Calculated properties

ZnSiAsP (I2$_{1}$2$_{1}$2$_{1}$) by HSEsol => magnetization M 0.00 μB/atom
ThRe2SiC (Cmcm, #63) by r²SCAN => modulus of elasticity in shear 84 GPa, Young modulus 224 GPa
KAgSn3 (I4mm), (112) surface by r²SCAN => surface energy per unit area 0.40 J/m²
Sc2AsS (I41/amd) by r²SCAN => theoretical density 4.26 g/cm3, ΔE vs. competing phases 0 meV atom⁻¹, electronic density of states at the Fermi level N(E$_{F}$) 0.38 per eV per atom
K$_{2}$PbBe$_{2}$F$_{8}$ (R$\bar{3}$m) by r²SCAN+rVV10 => computed energy gap 6.09 eV
In$_{3}$AsP$_{2}$ (Cc) by HSE => p-type Fermi surface complexity factor calculated with the HSE06 hybrid functional 1.6, HSE06 hole effective mass along the lightest direction 0.43 m_e, HSE06-calculated hole mass m$_{h}$ along the highest-mass direction 0.53 m_e, minimum vertical separation between the two highest valence bands near the VBM (HSE06) 0.01 eV, assured HSE06 complexity factor for holes 1.6, assured HSE06 hole DOS effective mass 0.65 m_e
CaLu$_{2}$O$_{4}$ (Pnma) by r²SCAN (remark: without LO-TO splitting) => highest phonon wavenumber at q = 0 (without LO–TO splitting) 657 cm-1
LuPtAl (P-62m) by r²SCAN => bulk modulus 129 GPa
PbCl2-type BaBrCl (Pnma) by r²SCAN+rVV10 => bulk modulus 36 GPa
Mn2(PO4)F (C2/c), element: P, hole: whole by HSE06, with a whole hole => first inflection point of the P K-edge (HSE06) 2149.1 eV, P K-edge first-peak energy (HSE06) 2151.2 eV, cross section σ at the first phosphorus K-edge NEXAFS peak with the HSE06 hybrid functional 0.646 Mb, P K-edge XAS energy at maximum intensity, E$_{max}$ (HSE06) 2151.2 eV
U2NiGe2 (C2/m), (001) surface by r²SCAN => WF 3.59 eV
(110) Sr$_{2}$SnO$_{4}$ surface (P4$_{2}$/ncm) by r²SCAN => surface energy per unit area 1.09 J/m²